compound; system; method; remark; result
gaseous SiHFClBr; name: bromochlorofluorosilane; PBE0-D3(BJ)//ωB97X-D3(BJ); -; "vertical ionization energy 11.22 eV; adiabatic ionization energy 10.81 eV"
Co(0001) with adsorbed HfF₄ and no other surface species or termination layer; coverage 1.19 per nm², intact; vdW-DF2; -; shortest bond from adsorbate Hf to surface Co 3.08 Å
WS₂ (2H polytype, P63/mmc) containing 5.7×10²⁰ Cl atoms per cm³ on 1.56% of its S lattice sites; bulk layered crystal, periodic array of neutral dopants, at the undoped r2SCAN+rVV10 lattice, no spin-orbit coupling; r²SCAN on r²SCAN+rVV10 geometries; not checked against measurements; "Fermi level above the conduction band edge (undoped host with as many electrons in rigid bands) 0.133 eV; density of states at the Fermi level (undoped host with as many electrons in rigid bands) 6.8e+21 per eV per cm³"
adsorbed CH₃CHO on Al/Co-terminated CoAl(110); -; rev-vdW-DF2; this method missed its lab check; "adsorption energy (negative if bound) -1.52 eV; formation energy (against CH4(g), H2O(g) and H2(g)) 1.02 eV"